Calculated properties

formula & space group & system & method & remark & result \\
\hline
RhAsS & P2$_{1}$3, No. 198 & (110) slab, 4.1-Å-thick slab & r²SCAN+D3(BJ)-ATM & - & E$_{vac}$ − E$_{CBM}$ 5.0 eV \\
AlNi$_{2}$Nb & P4/mmm, No. 123 & (110) slab, 13.7-Å-thick slab & r²SCAN+rVV10 & - & electron work function 4.5 eV \\
CuAgAuPd & P4mm, No. 99 & - & HSE & - & electronic density of states near the Fermi level (within about 0.4 eV) 0.197 states/eV per atom \\
TlAt & Fm$\bar{3}$m, No. 225 & neutral vacant Tl site, 32-atom supercell, Tl-rich conditions & TM & doubtful: it includes the strain energy of another functional's geometry & ΔE$_{f}$ 1.5 eV \\
VTaSi$_{2}$As$_{2}$ & P4mm, No. 99 & neutral Ta-on-As antisite defect (next to 4 As, 4 Ta and 1 V), relative to the pure elements, supercell of 24 atoms & GGA-PBEsol & - & ΔE$_{f}$ 3.1 eV \\
AlZnPdRh & P4mm, No. 99 & - & GGA-PBEsol & - & lowest zone-center optical phonon frequency (negative if imaginary) 126.1 cm⁻¹ \\
Bi2Sb4Se3Te6 & Cm & sheet, 2 layers & HSE06+D3(BJ) & doubtful & E$_{vac}$ − E$_{CBM}$ 4.5 eV \\
BaSrMgIn & F-43m & (110) surface, 5.8 Å film & HSE & - & electron work function 2.6 eV \\
PNO & P32 & - & HISS & - & calculated largest gap near E$_{F}$ 8.055 eV; calculated energy gap between occupied and unoccupied states 8.055 eV \\
Cu$_{3}$Ir$_{4}$O$_{12}$ & Im$\bar{3}$, No. 204 & neutral Cu-on-Ir antisite defect, relative to the pure elements, supercell of 38 atoms & HSE & doubtful: it includes the strain energy of another functional's geometry & ΔE$_{f}$ 2.0 eV \\
SnInI$_{3}$ & Cmcm, No. 63 & - & HSE12s & - & calculated largest gap near E$_{F}$ 2.050 eV; calculated energy gap between occupied and unoccupied states 2.050 eV \\
SnO$_{2}$ & Pnma, No. 62 & (001) slab, 5.6-Å-thick slab & vdW-DF2 & doubtful: it includes the strain energy of another functional's geometry & γ$_{surf}$ 0.7 J/m2 \\
Pt3TeSe5 & - & Sb substituting for Te in a sheet, 1 in 4 & r²SCAN & - & length of lattice vector a 6.481 angstrom; z$_{max}$ − z$_{min}$ of the atomic positions 2.841 angstrom; average nearest-neighbor distance at the 3-coordinate dopant site 2.646 angstrom; relative change in area per atom -0.355 % \\
CdCuCsSe$_{2}$ & Cmme, No. 67 & S-on-Se substitution, on 1 of 12 sublattice sites & HSE & - & calculated largest gap near E$_{F}$ 2.725 eV; calculated energy gap between occupied and unoccupied states 2.725 eV \\
SnPt$_{2}$Y & P6$_{3}$/mmc, No. 194 & (10$\bar{1}$0) slab, 3.9-Å-thick slab & r²SCAN+rVV10+SOC & - & electronic density of states near the Fermi level (within about 0.2 eV) 0.652 states/eV per atom \\
GaHf$_{6}$Sb$_{2}$ & P$\bar{6}$2m, No. 189 & - & HSE & doubtful: it includes the strain energy of another functional's geometry & formation enthalpy -0.6 eV per atom \\
GaScCa & P4/nmm, No. 129 & - & GGA-PBEsol & doubtful: the average over energy may be far from the value at the Fermi level itself, and can even change the other way & electronic density of states near the Fermi level (within about 0.4 eV) 0.751 states/eV per atom \\
Al$_{2}$MgSe$_{2}$Te$_{2}$ & C2, No. 5 & - & PET-OMat-S+D3(BJ) (machine-learned potential) & - & isotropic shear modulus μ (Hill approximation) 17.34 GPa; VRH Young's modulus 44.45 GPa; largest normal-mode wavenumber at the simulation cell's Brillouin-zone center 356.4 cm⁻¹; Poisson's ratio ν$_{H}$ in the Hill approximation 0.282; longitudinal sound velocity v$_{l}$ (polycrystalline) 3.706 km/s; transverse wave speed c$_{T}$ in a polycrystalline solid 2.044 km/s \\
GaInSSe & P3m1, No. 156 & two-dimensional structure, 2-layer slab & r²SCAN+D3(BJ)-ATM & - & electron effective mass 0.20 m_e \\
In$_{3}$P$_{2}$As & C2, No. 5 & - & GGA-PBEsol & - & formation enthalpy -0.2 eV per atom \\
BSe & - & two-dimensional structure & DFT-LDA & - & E$_{vac}$ − E$_{CBM}$ 3.1 eV \\
Ag$_{3}$Rb$_{2}$CsAs$_{2}$ & R$\bar{3}$m, No. 166 & neutral vacant As site, 32 atoms per supercell & GGA-PBEsol & - & calculated energy gap between occupied and unoccupied states 0.000 eV \\
W$_{3}$Ge & Pm$\bar{3}$n, No. 223 & neutral interstitial C, 32-atom supercell, W-rich conditions & vdW-DF2 & doubtful: it includes the strain energy of another functional's geometry & ΔE$_{f}$ 4.6 eV \\
SnCr$_{2}$CdO$_{6}$ & R3, No. 146 & In-on-Cd substitution, on 1 of 4 sublattice sites & r²SCAN & - & length of lattice vector a 5.274 angstrom; unit-cell edge length c 13.93 angstrom; average nearest-neighbor distance at the 6-coordinate dopant site 2.215 angstrom; ΔV$_{atom}$/V$_{atom}$ 0.719 % \\